HfTi6Sn [Amm2] by r2SCAN meta-GGA => Ti–Ti nearest-neighbor distance 2.76 Å, closest Hf–Ti contact distance 2.84 Å, closest Ti–Sn contact distance 2.92 Å
RbCoRuF6 [P-1] by r2SCAN+U => closest Co–F contact distance 1.97 Å, closest Ru–F contact distance 1.97 Å, closest Rb–F contact distance 3.02 Å
Cs2AuCl5 [I4mm] by r2SCAN+rVV10 => closest Au–Cl contact distance 2.32 Å, closest Cs–Cl contact distance 3.57 Å
Ca2Ni2Ir [C2/c] by r2SCAN meta-GGA => closest Ni–Ir contact distance 2.40 Å, closest Ca–Ni contact distance 2.87 Å
CuAl2(SeO3)4 [P21/c] by r2SCAN+U+rVV10 => closest Se–O contact distance 1.67 Å, closest Al–O contact distance 1.84 Å, closest Cu–O contact distance 1.91 Å
K3Cu2RhF9 [P-3m1] by r2SCAN meta-GGA => closest Cu–F contact distance 2.01 Å, closest Rh–F contact distance 2.03 Å, closest K–F contact distance 2.82 Å
Sr3CaF8 [I4/mmm] by r2SCAN meta-GGA => closest Ca–F contact distance 2.40 Å, closest Sr–F contact distance 2.49 Å
La4AuTe3 [Cmmm] by r2SCAN+rVV10 => closest La–Au contact distance 3.08 Å, closest La–Te contact distance 3.20 Å
ZrCuAl [Imm2] by r2SCAN meta-GGA => closest Cu–Al contact distance 2.44 Å, closest Zr–Cu contact distance 2.88 Å, closest Zr–Al contact distance 2.90 Å
LaPt3Ge [I4mm] by r2SCAN meta-GGA => closest Pt–Ge contact distance 2.40 Å, closest La–Pt contact distance 3.06 Å
TlAgBaI4 [P21/m] by r2SCAN+rVV10 => closest Ag–I contact distance 2.76 Å, closest Ba–I contact distance 3.43 Å, closest Tl–I contact distance 3.43 Å
HgRu2O6 [P-31m] by r2SCAN meta-GGA => closest Ru–O contact distance 1.94 Å, closest Hg–O contact distance 2.36 Å